First-principles data

Task: estimate the LDA on r2SCAN+rVV10 geometries result for a Pca2_1 HfO₂ (001) slab in vacuum (12 cation layers) (P along c, adsorption of 1 OH⁻ on the P+ surface and 1 H⁺ on the P− surface per 26 Å²) (remark: not checked against measurements).
Answer: surface energy (mean of both faces, relative to the crystal and free H2O at 0 K) 1.37 J/m2, energy with respect to the bulk monoclinic (P21/c) phase and isolated H₂O at 0 K 235.0 meV per cation and E(parent bulk) − E(monoclinic P21/c bulk) 48.6 meV per cation

Q: What does RPBE//rev-vdW-DF2 give for an adlayer of NH on Si-terminated NbSi2(10-12) (1.53 nm² cell) (remark: not checked against measurements; the surface itself rearranges)?
A: The E_f per adsorbate at 2.0 nm⁻² (average, referenced to NH₃(g) and H₂(g)) is -0.47 eV, the E_f per adsorbate at 3.9 nm⁻² (average, referenced to NH₃(g) and H₂(g)) is -0.35 eV, the E_f per adsorbate at 5.9 nm⁻² (average, referenced to NH₃(g) and H₂(g)) is -0.21 eV, the E_f per adsorbate at 7.8 nm⁻² (average, referenced to NH₃(g) and H₂(g)) is -0.15 eV, the E_f per adsorbate at 9.8 nm⁻² (average, referenced to NH₃(g) and H₂(g)) is -0.09 eV and the E_f per adsorbate at 13.7 nm⁻² (average, referenced to NH₃(g) and H₂(g)) is 0.00 eV.

Task: estimate the DD-PBE0 on HSE06 geometries result for a substitutional zinc impurity at the silicon site (Zn_Si) in beta-Si₃N₄ (charge 0, spin 1, about Cs symmetry, nucleus: Si with 4 N at 1.66 to 1.76 Å, 3.52 Å from the atom with the most spin, mean of 2 alike) (remark: the isotropic part lacks core polarization).
Answer: isotropic ²⁹Si hyperfine parameter A_iso 3.00 MHz and b(²⁹Si) (A∥ = a + 2b) -0.21 MHz

Task: estimate the RPBE on rescaled r2SCAN geometries result for a freestanding 1.17 nm thick membrane with (010) surface orientation, made of NiSi in Pnma (7-atomic-layer slab, ordered O adsorption on the top side at a coverage of 3.5 × 10¹⁴ atoms/cm²) (remark: this method missed its lab check on elements' work functions).
Answer: mean work function φ (upper and lower surfaces) 4.76 eV

Task: estimate the r2SCAN+rVV10//rev-vdW-DF2 result for the loss of one H atom from adsorbed CH₃C(O)CHCCHC to the Ir(111) surface, leaving CH₂C(O)CHCCHC* and H* (remark: not checked against measurements).
Answer: reaction energy for separately adsorbed reactants and products -0.31 eV

Task: estimate the PBEsol (partly with r2SCAN force constants) + T-matrix and Boltzmann transport result for a ruthenium substitutional (Ru_C) in C in Fd3̄m (neutral defects at 1e20 cm⁻³) (remark: the same calculation in r2SCAN missed its lab check; from a small supercell, whose images affect the defect strongly).
Answer: mode-averaged phonon-defect scattering rate at 4 THz with only the interatomic force constants (IFCs) perturbed 0.16 ns⁻¹, mode-averaged phonon-defect scattering rate at 6 THz with only the interatomic force constants (IFCs) perturbed 0.85 ns⁻¹, mode-averaged phonon-defect scattering rate at 8 THz with only the interatomic force constants (IFCs) perturbed 3.0 ns⁻¹, mode-averaged phonon-defect scattering rate at 12 THz with only the interatomic force constants (IFCs) perturbed 50 ns⁻¹, mode-averaged phonon-defect scattering rate at 16 THz with only the interatomic force constants (IFCs) perturbed 150 ns⁻¹ and mode-averaged phonon-defect scattering rate at 24 THz with only the interatomic force constants (IFCs) perturbed 88 ns⁻¹

Q: What does B2GP-PLYP-D3(BJ)//ωB97X-D3(BJ) give for gaseous Ge(vinyl)2 (name: divinylgermanium) (remark: not checked against measurements)?
A: The VIE is 8.29 eV, the adiabatic ionisation energy is 7.80 eV, the electron affinity at the fixed neutral geometry is 0.74 eV, the adiabatic electron affinity Eea is 0.90 eV and the VDE (anion) is 0.90 eV.

Task: estimate the LC-ωPBE-D3(BJ)/SMD//B3LYP-D4 with no outer waters and a literature proton hydration energy result for the aqueous half-reaction [Cu(C2H4NO2)(H2O)4]⁺ + e⁻ ⇌ [Cu(C2H4NO2)(H2O)] + 3 H2O (ligand, in any protonation state: glycinate) (remark: the same calculation in ωB97M-V/SMD missed its lab check; the method's mean absolute error on like measurements is 0.44 V).
Answer: E°_red (vs. SHE) 0.39 V